Calculated properties

| formula | system | theory | remark | adsorption energy penalty vs. the clean surface (positive = weaker binding) [eV] |
|---|---|---|---|---|
| Rh(CH$_{2}$CHCH$_{2}$) on Al/Rh-terminated RhAl(110) with 11.9 preadsorbed Al atoms/nm² | slab cell with a surface area of 1.01 nm² | RPBE//rev-vdW-DF2 | the same calculation in rev-vdW-DF2 missed its lab check on clean surfaces; it binds differently on the clean surface | -2.19 |
| Al(CH3)2Cl adsorbed on Al-terminated Al3Ti(110) precovered with 3.6 CH3CH(CH3)O per nm² | 1.4 nm² cell | RPBE//rev-vdW-DF2 | the same calculation in rev-vdW-DF2 missed its lab check on clean surfaces; the layer rearranges into a higher form than its reference, and a lower one may exist; an adsorbed state may be short-lived; an adsorbate has partly split; it binds differently on the clean surface | 0.93 |
| Si$_{2}$Cl$_{6}$ on silicon-terminated CoSi$_{2}$(111) with a pre-existing N,N′-diisopropylacetamidinate (iPr-amd) coverage of 1.3 per nm² | 1.49 nm² cell, iPr-amd: N,N'-diisopropylacetamidinate | rev-vdW-DF2 | this method missed its lab check on clean surfaces; the clean surface's cell may differ in width | -0.03 |
| WCl6 adsorbed on Si-terminated tetragonal WSi2(112) precovered with 7.2 H per nm² | 1.24 nm² cell | r2SCAN+rVV10//rev-vdW-DF2 | the same calculation in rev-vdW-DF2 missed its lab check on clean surfaces; the layer rearranges into a higher form than its reference, and a lower one may exist; a ligand has nearly left the adsorbed molecule; an adsorbed state may be short-lived | 0.36 |
| TaBr$_{5}$ adsorbed on the CH$_{3}$-precovered Al-terminated Al$_{3}$Ta(110) surface (7.2 CH$_{3}$/nm²) | slab cell with a surface area of 1.4 nm² | rev-vdW-DF2 | this method missed its lab check on clean surfaces; an adsorbed state may be short-lived; the layer has a lower arrangement that the search missed; it binds differently on the clean surface | 1.88 |
| Mo(acac)3 adsorbate on the (110) face of Mo bearing an adlayer of 14.3 zinc atoms per square nanometer | 1.75 nm² cell, acac: acetylacetonate | optB88-vdW//rev-vdW-DF2 | the same calculation in rev-vdW-DF2 missed its lab check on clean surfaces; it binds differently on the clean surface | 5.60 |
| Si adatom on Ru(0001) precovered with 12.6 Si atoms per nm² | slab cell with a surface area of 1.59 nm² | rev-vdW-DF2 | this method missed its lab check on clean surfaces; the layer has a lower arrangement that the search missed; the search may have missed a lower arrangement of the layer; the clean surface's cell may differ in width | 0.42 |
| SiH$_{2}$I$_{2}$ adsorbed on Si-terminated Mo$_{3}$Si(110) precovered with 8.9 Cl per nm² | slab cell with a surface area of 1.35 nm² | r2SCAN+rVV10//rev-vdW-DF2 | the same calculation in rev-vdW-DF2 missed its lab check on clean surfaces; it may split as it lands; an adsorbed state may be short-lived; it binds differently on the clean surface | 1.55 |
| Ni(iPr-amd)2 adsorbed on Ni/Si-terminated NiSi(111) precovered with 7.8 Ni per nm² | 1.54 nm² cell, iPr-amd: N,N'-diisopropylacetamidinate | rev-vdW-DF2 | this method missed its lab check on clean surfaces; the surface itself rearranges; close to its periodic image, so may depend on the cell's size; it binds differently on the clean surface | -0.72 |
| Al(CH3)3 adsorbed on Rh(211) precovered with 1.7 hfac per nm² | 1.78 nm² cell, hfac: hexafluoroacetylacetonate | r2SCAN+rVV10//rev-vdW-DF2 | the same calculation in rev-vdW-DF2 missed its lab check on clean surfaces; the layer rearranges into a higher form than its reference, and a lower one may exist; an adsorbed state may be short-lived; it may split as it lands; the layer has a lower arrangement that the search missed; the search may have missed a lower arrangement of the layer; the slab's lower magnetic state isn't used; the clean surface's cell may differ in width | -0.18 |
| SiH$_{3}$N(CH$_{3}$)$_{2}$ adsorbed on Si-terminated TaSi$_{2}$(10$\bar{1}$2) precovered with 7.9 Br per nm² | slab cell with a surface area of 1.53 nm² | rev-vdW-DF2 | this method missed its lab check on clean surfaces; the surface itself rearranges; an adsorbed state may be short-lived; it may split as it lands; the layer has a lower arrangement that the search missed; may include a further rebuilding of the surface; it binds differently on the clean surface | 1.26 |
| AlH(CH$_{3}$)$_{2}$ on NiAl(110) with mixed Al/Ni termination and an iPr-amd precoverage of 1.2 per nm² | 1.64 nm² cell, iPr-amd: N,N'-diisopropylacetamidinate | RPBE//rev-vdW-DF2 | the same calculation in rev-vdW-DF2 missed its lab check on clean surfaces; the clean surface's cell may differ in width | 0.45 |
| SiH$_{3}$CH$_{3}$ on Cl-covered, Si-terminated TiSi$_{2}$(111) (C54 phase, Cl coverage 10.3 nm⁻²) | slab cell with a surface area of 1.36 nm² | RPBE//rev-vdW-DF2 | the same calculation in rev-vdW-DF2 missed its lab check on clean surfaces; the surface itself rearranges; the layer rearranges into a lower form than its reference; may include a further rebuilding of the surface; it binds differently on the clean surface | -0.03 |
| Cu(P(CH3)3)(acac) adsorbed on Al-terminated θ-CuAl2(001) precovered with 1.6 acac per nm² | 1.83 nm² cell, acac: acetylacetonate | r2SCAN+rVV10//rev-vdW-DF2 | the same calculation in rev-vdW-DF2 missed its lab check on clean surfaces; the surface itself rearranges; an adsorbed state may be short-lived; it may split as it lands; a bond is so stretched that an adsorbate may be little more than its pieces | 0.00 |
| Ni(CH2CHCH2)Cp adsorbed on Ni-terminated δ-Ni2Si(100) (axes b < a < c) precovered with 1.9 CH2CHCH2 per nm² | slab cell with a surface area of 1.05 nm² | optB88-vdW//rev-vdW-DF2 | the same calculation in rev-vdW-DF2 missed its lab check on clean surfaces; it binds differently on the clean surface | 1.14 |
| Si$_{2}$H$_{6}$ adsorbed on Si-terminated NbSi$_{2}$(10$\bar{1}$2) precovered with 6.5 Br per nm² | slab cell with a surface area of 1.53 nm² | RPBE//rev-vdW-DF2 | the same calculation in rev-vdW-DF2 missed its lab check on clean surfaces; the surface itself rearranges; an adsorbed state may be short-lived; it may split as it lands; it binds differently on the clean surface | 0.37 |
| adsorbed SiH$_{3}$SiH$_{2}$ on the mixed Ru/Si-terminated (110) surface of CsCl-type RuSi with a precoverage of 8.2 Si atoms per nm² | slab cell with a surface area of 0.97 nm² | rev-vdW-DF2 | this method missed its lab check on clean surfaces; the surface itself rearranges; an adsorbed state may be short-lived; a bond is so stretched that an adsorbate may be little more than its pieces; the clean surface was searched harder than the layer | 1.54 |
| AlI3 adsorbed on Al/Sc-terminated Al3Sc(111) precovered with 8.6 Cl per nm² | 1.16 nm² cell | optB88-vdW//rev-vdW-DF2 | the same calculation in rev-vdW-DF2 missed its lab check on clean surfaces; it binds differently on the clean surface | 1.67 |
| Ir(EtCp)(CO)2 adsorbed on Ir(111) precovered with 7.4 O per nm² | slab cell with a surface area of 1.61 nm² | RPBE//rev-vdW-DF2 | the same calculation in rev-vdW-DF2 missed its lab check on clean surfaces; an adsorbate's ring lies on the surface, and has nearly left its metal | 1.73 |
| Ni(CH2CHCH2)Cp adsorbed on Si-terminated NiSi2(111) precovered with 5.2 CH2CHCH2 per nm² | 1.15 nm² cell | r2SCAN+rVV10//rev-vdW-DF2 | the same calculation in rev-vdW-DF2 missed its lab check on clean surfaces; the search may have missed a lower arrangement of the layer; it binds differently on the clean surface | 1.30 |
| SiHCl$_{3}$ on CoSi(100) with mixed Co/Si termination and an iPr-amd precoverage of 1.3 per nm² | 1.56 nm² cell, iPr-amd: N,N'-diisopropylacetamidinate | rev-vdW-DF2 | this method missed its lab check on clean surfaces; a pose with a barely broken bond is lower; an adsorbed state may be short-lived; it may split as it lands; the clean surface's cell may differ in width; it binds differently on the clean surface | 0.73 |
| AlI$_{3}$ on Al/Co-terminated CoAl(110) with 3.3 preadsorbed PF$_{3}$ per nm² | slab cell with a surface area of 0.91 nm² | r2SCAN+rVV10//rev-vdW-DF2 | the same calculation in rev-vdW-DF2 missed its lab check on clean surfaces; an adsorbed state may be short-lived; an adsorbate has partly split; it may split as it lands; a ligand has nearly left the adsorbed molecule; the slab's lower magnetic state isn't used | 1.24 |